We ran PBEsol ΔSCF on r2SCAN+rVV10 geometries on a Cu atom (in C5H7CuO2; bonded to O, and to 3 Ru of the surface) of the adsorbed product of the step Cu(acac)2 → Cu(acac)* + acac* on adsorbate-free Ru(0001) (surface coverage 0.99 nm⁻²) (remark: not checked against measurements; the product may have lower forms; less sure for a transition metal in a compound) and found that its core-level Cu 2p3/2 binding-energy shift (relative to Cu bonded to 2 O and 2 C in gaseous Cu(hfac)(vtms), after adding the adsorbate-free surface's work function) is -2.43 eV.

We ran r2SCAN ΔSCF on r2SCAN+rVV10 geometries on a surface Cu atom (bonded to O, and to Cl of the adsorbate; 0.7 Å below the adsorbate-free surface's top heavy atom; one of 3 alike) beside the adsorbed product of the step HfCl4 → HfCl3* + Cl* on clean Cu₂O(111) slab (surface coverage 0.81 nm⁻²) (remark: its lab check passed, but had no case like this; another termination may be more stable; the surface is metastable, as it has a lower form; the product may have lower forms; less sure, as electrons probably drifted into a level that the hole pulls down; less sure for a transition metal in a compound) and found that its ΔEB(Cu 2p3/2) relative to the substrate line is -0.09 eV and its Cu 2p3/2 core-level shift from the substrate line (final-state part only) is 0.20 eV.